Simulation summary

r2SCAN+rVV10 run on YFe₂NiGa₄ (R3̄m) finished: net magnetic moment μ = 0.62 μB per atom